## Ru(10-10) with its terrace covered by 1.1 F per nm², etch step *RuO2F + *F → RuO2F2(g) (the Ru is an adatom, and takes F from the terrace), in-plane supercell area: 0.92 nm2
RPBE//r²SCAN+rVV10 results
remark: not checked against measurements; its electronic state is in doubt; r2SCAN+rVV10's magnetism here may be an artefact; the initial surface has a lower form
reaction energy (to the separated products): 5.09 eV
reaction energy (to the adsorbed products, before desorption): 1.36 eV
reaction energy (to the adsorbed product in its lowest form found): 0.41 eV

## dissociation step *COOH → *CO + *OH on the (110) facet of RuAl terminated by both Al and Ru
RPBE//rev-vdW-DF2 results
remark: not checked against measurements
reaction energy (each species adsorbed separately): -1.23 eV

## otherwise clean GaAs(001)-β2(2×4), reaction Al(CH3)2* → AlCH3* + CH3* (decomposition of an adsorbed fragment; the group's CH3 moves to a surface Ga atom that is two bonds from its site, and its Al atom bonds to a surface As atom that is bonded to its site) at a threefold atom at the trench's edge and the dimer atom that it bears (Ga-CH3 and As-Al(CH3)2), 2.55 nm² cell
rev-vdW-DF2//r²SCAN+rVV10 results
remark: not checked against measurements; the surface rearranged as it relaxed
reaction energy: 0.58 eV

## SiBr2I(ads) → SiBr2(ads) + I(ads) on Si-terminated Mo5Si3(110)
optB88-vdW//rev-vdW-DF2 results
remark: not checked against measurements
reaction energy (each species adsorbed separately): -1.09 eV

## amorphous La2Si2O7, reaction La-O + HBr → La-Br + H-O of one molecule with one La-O bond, at one 2.64 Å bond picked as typical, with the attacked La bonded to 8 O, and the leaving O to 1 Si and 3 La at angles of 94°, 98° and 113° to the bond
PBE0-D3(BJ) on r²SCAN+rVV10 geometries results
remark: the same calculation in r2SCAN+rVV10 missed its lab check on reaction energies; a learned potential made the glass; other bonds change too; the search is unsure in glasses with a metal; the molecule falls apart with no barrier; the attacked bond doesn't fully break
reaction energy (from the free gas and the empty glass, negative if favourable): -0.06 eV

## otherwise clean Ge(001) surface in its 2×1 reconstruction under −3.0% in-plane strain, reaction GeH3* → GeH2* + H* (decomposition of an adsorbed fragment; the group's H moves to a surface Ge atom that is two bonds from its site, and its Ge atom bonds to a surface Ge atom that is two bonds from its site) at the two atoms of one dimer (Ge-GeH3 and Ge-H), 2.41 nm² simulation cell
rev-vdW-DF2//r²SCAN+rVV10 results
remark: not checked against measurements; a state with two lone dangling bonds may have a lower, spin-polarized form
reaction energy: 0.26 eV

## surface reaction SiHCl3_ad → SiHCl2_ad + Cl_ad on Si-terminated MoSi2(112) (tetragonal phase) in the presence of 6.5 coadsorbed Br per nm², periodic surface cell of 1.24 square nanometres
optB88-vdW//rev-vdW-DF2 results
remark: not checked against measurements; the surface itself rearranges; the layer rearranges into a lower form than its reference; the layer rearranges into a higher form than its reference, and a lower one may exist; the layer has a lower arrangement that the search missed
reaction energy (each species adsorbed separately): 0.23 eV

## the reaction Ir(CH2CHCHCH2)(Cp)* + H* → Ir(CH2CHCHCH2)* + CpH* on Ir(100)
r²SCAN+rVV10//rev-vdW-DF2 results
remark: this method puts whole depositions too far uphill
reaction energy (each species adsorbed separately): -3.86 eV